- CdZnTe2 (R3m, no. 160), I at the Te position (I(Te)) (next to 1 Cd and 3 Zn), 25% I doping: DFT-LDA (remark: doubtful: the result may owe much to the strain of another method's geometry) calculated E_LUMO − E_HOMO 0.000 eV
- Ga5AlP6 (P3m1), Cd substituting for Al, 1 in 4: DFT (PBE) unit cell dimension a 3.888 Å, lattice parameter c 19.30 Å, mean dopant–neighbour distance over the 4 closest atoms 2.518 Å, per-atom volume change ΔV/V0 0.805 %
- Al2SeS (R3m, no. 160): PBE+D3(BJ) unit cell dimension a 3.638 Å, lattice parameter c 23.95 Å, ρ 2.993 g cm⁻³, mean nearest-neighbor separation 2.384 Å, average layer spacing d_avg 7.984 Å
- InFe3O4Cl4, nanosheet: r2SCAN meta-GGA (remark: not the ground state) magnetization M 1.23 Bohr magnetons per atom
- GeSe (Pnma), neutral Ge vacancy, under +2% of biaxial strain in the (100) plane, 32-atom cell: DFT (PBE) (remark: doubtful) M_tot per cell 0.295 μ_B, maximum site-projected spin moment 0.021 μ_B
- K3NaIn4Te8 (P422, no. 89): DFT (PBEsol) V/N 32.5 Å^3/atom
- Mg4SnSiO8 (F-43m, no. 216): r2SCAN+D3(BJ)-ATM static relative permittivity 9.0
- Li4Na2HgPb (P4/mmm, no. 123): revTPSS DOS near EF (about ±0.4 eV) 0.392 states/eV per atom
- WRu (R-3m), (11-20) surface, 8.3 Å film: r2SCAN+SOC calculated bandgap 0.00 eV [lab value: bulk WRu (phase not stated): band gap = 0 eV (a metal, no gap)]
- Ca6N2SbAs (Fm-3m, no. 225): PET-OMat-S+D3(BJ) (machine-learned potential) Voigt–Reuss–Hill shear modulus 56.19 GPa, polycrystalline Young's modulus (Hill) 130.3 GPa, maximum phonon frequency at Γ (simulation cell) 459.3 cm^-1, Ca3NSb–Ca3NAs mixing energy (Pm-3m endmembers as reference) 5.426 meV per atom
- delafossite CuRhO2 (R-3m, no. 166), (10-10) slab, 5.4-Å-thick slab: PW91 E_vac − EF 4.99 eV
- Al5PAs3Sb (Cm, no. 8), (010) slab, 6.1-Å-thick slab: DFT-LDA calculated min. direct gap 0.411 eV
- LaY4N5 (R-3m, no. 166), O at the N position (O(N)) (site 2 of 3), 1 of 15 replaced: r2SCAN meta-GGA (remark: doubtful) energy of substitution -3.39 eV
- AgTaS3 (Cmcm, no. 63), (110) slab, 9.7-Å-thick slab: DFT (PBEsol) specific surface energy 0.90 J/m^2
- demicheleite-(I) (BiSI) (Pnma), Se substituting for I, 1 in 8: DFT-LDA M_tot per cell 1 μ_B, maximum site-projected spin moment 0.730 μ_B
- Pb4SnS3Te2 (Fmm2), Br substituting for S (site 1 of 3), 1 in 9: r2SCAN meta-GGA unit cell dimension a 6.224 Å, b-axis lattice constant 6.247 Å, lattice parameter c 31.05 Å, mean dopant–neighbour distance over the 6 closest atoms 3.257 Å, per-atom volume change ΔV/V0 2.083 %